At the LAK on r2SCAN geometries level, an O atom (bonded to 1 In and 3 Zn; 3.57 Å from the defect) at an O vacancy (charge +2; the missing O was bonded to 3 Ga and 1 Zn; nearest metals Ga at 2.1 Å, Zn at 2.3 Å, Ga at 2.4 Å, Ga at 2.4 Å and Ga at 3.1 Å) in low-density non-crystalline InGaZnO4 (mass density 5.53 g/cm³) (remark: such values missed their lab check; a learned potential made the glass) shows a quadrupole coupling C_Q of ¹⁷O of -1.99 MHz.

At the RPBE//r2SCAN+rVV10 level, the etch step (*O)3SiH + HF(g) → (*O)2SiHF + *OH (HF breaking the Si-O back bond) on α-cristobalite SiO2(101) with 4.9 Si-H per nm² (1.63 nm² cell) (remark: r2SCAN+rVV10 missed its lab check on barriers) shows an activation barrier (from the adsorbed state) of 1.17 eV, a transition-state energy (relative to the separated reactants) of 1.12 eV and a reverse barrier of 0.61 eV.